When the (100) surface of LaMnFeSi2 in I-4m2 (7.9 Å film) is calculated with HSEsol, the computed band gap is 0.00 eV.
When the (101) surface of Ca5Zn4Ga in P4/mmm (14.2 Å film) is calculated with HSE06 hybrid DFT, the computed band gap is 0.00 eV.
When the (110) surface of Ir$_2$PtNiAl$_4$ in P4mm (10.4-Å-thick slab) is calculated with MS-PBEl, the computed band gap is 0.00 eV.
We ran SCAN+rVV10 on the (010) surface of YHOS in P21/m (9.7 Å film) and found that its computed band gap is 3.22 eV.
When the (100) surface of ScBiO$_3$ in Pnma (8.8-Å-thick slab) is calculated with HSE06 hybrid DFT, the computed band gap is 3.19 eV.
When Ti3VN4 in Pm-3m is calculated with PBEsol+SOC, the computed band gap is 0.00 eV.
We ran HSE06 hybrid DFT on Mn$_2$VS$_4$ in C2/m and found that its computed band gap is 0.00 eV.
We ran mTASK on the (010) surface of Sc$_6$O$_5$ in C2/m (14.1-Å-thick slab) and found that its computed band gap is 0.00 eV.
We ran HSE06 hybrid DFT on Hg$_8$S$_6$TeSe in Pm and found that its computed band gap is 0.24 eV.
When the (110) surface of Mn$_2$CoSb in F$\bar{4}$3m (4.2-Å-thick slab) is calculated with HSE06 hybrid DFT, the computed band gap is 0.00 eV.
When the (11$\bar{2}$0) surface of LaPtPdIn in P$\bar{6}$m2 (4.6-Å-thick slab) is calculated with HSE06 hybrid DFT, the computed band gap is 0.00 eV.
We ran GW (G0W0 from r2SCAN) on In2GaAs3 in Cmc21 and found that its computed band gap is 0.60 eV.
We ran HSE06 hybrid DFT on Cu$_3$NiO$_4$ in Fmmm (remark: doubtful) and found that its computed band gap is 2.12 eV.
We ran HSE06 hybrid DFT on the (100) surface of MgMnP in P4/nmm (7.4-Å-thick slab) and found that its computed band gap is 0.00 eV.
We ran vdW-DF3-opt1 on the (0001) surface of TaZn3 in P63/mmc (15.5 Å film) and found that its computed band gap is 0.00 eV.
When the (11$\bar{2}$0) surface of CsRhSe$_2$ in P$\bar{3}$m1 (5.8-Å-thick slab) is calculated with r2SCAN meta-GGA, the computed band gap is 0.00 eV.
When Nd$_2$CuZn$_4$Ga$_3$ in P$\bar{4}$m2 is calculated with HSE06 hybrid DFT, the computed band gap is 0.00 eV.
When Pb$_3$SnSSe$_3$ in Cm is calculated with r2SCAN meta-GGA, the computed band gap is 0.51 eV.
We ran GGA-PBEsol on the (100) surface of Ag$_2$AlBSe$_4$ in I$\bar{4}$ (11.5-Å-thick slab) and found that its computed band gap is 0.75 eV.
When Hf4AuZnC2 in P-6m2 is calculated with GGA-PBEsol, the computed band gap is 0.00 eV.
When the (110) surface of Nb8W in I4/mmm (13.8 Å film) is calculated with r2SCAN+SOC, the computed band gap is 0.00 eV.
When the (010) surface of TiTe in Pnma (11.0-Å-thick slab) is calculated with HISS+SOC (remark: doubtful), the computed band gap is 0.61 eV.
We ran HSE06+D3(BJ) on MnS$_2$O$_6$F$_2$ in P$\bar{3}$ and found that its computed band gap is 6.17 eV.
When the (001) surface of AgZn$_4$ in Immm (6.8-Å-thick slab) is calculated with r2SCAN meta-GGA, the computed band gap is 0.00 eV.